W5Ge3 (I4/mcm): theory against experiment

### Lattice constant a
| source | value | notes |
|---|---|---|
| DFT (r2SCAN) | 9.826 Å | calculated |
| DFT-PBEsol | 9.789 Å | calculated |
| DFT-PBE | 9.876 Å | calculated |
| expt. | 9.81 Å | D8m W5Si3-type, high-pressure synthesised phase |
| expt. | 6.25 Å | D8l Cr5B3-type, high-pressure synthesised phase |

### Lattice constant c
| source | value | notes |
|---|---|---|
| DFT-PBE | 5.064 Å | calculated |
| DFT (r2SCAN) | 5.02 Å | calculated |
| DFT-PBEsol | 5.009 Å | calculated |
| expt. | 4.92 Å | W5Si3 type, quenched from 77 kbar synthesis, X-ray powder diffraction |